Computed values

compound & space group & functional & avg. Im ε_inter for λ from 800 to 2500 nm \\
\hline
Al5 Ru1 Zr1 & P4/mmm & DFT-r2SCAN & 17 \\
Al6 Pt1 Y1 & P4/mmm & DFT-r2SCAN & 38 \\
Al4 Co1 La1 & Cmcm & DFT-r2SCAN & 38 \\
Ag3 Mg1 Sn4 Sr2 & P-4m2 & DFT-r2SCAN & 24 \\
Ir2 La3 O1 & C2/c & DFT-r2SCAN & 21 \\
Ge1 S1 Th1 & I4/mmm & DFT-r2SCAN & 7.6 \\
BaScGe & P4/nmm & DFT-r2SCAN & 11 \\
Al2 Ba1 In2 & P4/nmm & DFT-r2SCAN & 24 \\
Nb1 Ru6 Sc5 & Immm & DFT-r2SCAN & 15 \\
C1 Hf6 O1 & C2/m & DFT-r2SCAN & 30 \\
La1 Pt1 Rh1 & P-6m2 & DFT-r2SCAN & 24 \\
Ga2 Hg3 I2 & P2/m & r2SCAN+rVV10 & 7.4 \\
Mg1 Ru1 Sc1 & Cmcm & DFT-r2SCAN & 29 \\
Ga4 Mg1 Yb1 & P-6m2 & DFT-r2SCAN & 32 \\
ditungsten trinitride & P6_3/mmc & r2SCAN+rVV10 & 3.6 \\
In1 Sn1 Zr4 & P4/mcc & DFT-r2SCAN & 29 \\